PBEsol predicts that tetragonal francium indium oxide FrInO2 [I-42d, #122] has a formation enthalpy of -1.46 eV per atom.
HISS gives hexagonal intermetallic Ti3Ir2CoAl3 [P-62m, #189] a density of states within about 0.2 eV of the Fermi energy of 0.336 states/eV per atom, a spin polarization P close to the Fermi level of 34.35 % and a highest spin magnetic moment among all atomic sites of 1.205 μ_B.
PBEsol predicts that tetragonal YFe2SiP [I4mm, #107] has an elastic stiffness c33 of 254.7 GPa, an elastic stiffness c44 of 122.0 GPa, a Poisson's ratio (Voigt–Reuss–Hill average) of 0.224, a polycrystalline longitudinal elastic wave velocity vl of 7.169 km s⁻¹, a polycrystalline transverse sound velocity of 4.278 km s⁻¹ and a Debye temperature (elastic) of 586.6 K.
SevenNet-0 (machine-learned potential) gives Mg4HgO5 [I4/m] (remark: without LO-TO splitting) a highest optical phonon frequency at Γ of 571 1/cm.
Stillinger-Weber (force field) predicts that orthorhombic ordered Hg0.5Zn0.5S [Pna2_1, #33] (ε_biax = +2% in the (001) plane) has a softest optical mode frequency at q = 0 (negative if unstable) of 56.71 1/cm.
PBEsol gives monoclinic potassium calcium hafnium sulfide K2CaHfS4 [P2/m, #10] (remark: doubtful) a mean high-frequency relative permittivity of 5.361 and a direction-averaged n(0) of 2.315.
r²SCAN gives Li2CaCd2Te4 [C2/m] a low-frequency dielectric constant of 15.3.
TM gives trigonal BaMg2SbBi [P3m1, #156] a formation enthalpy of -0.69 eV per atom.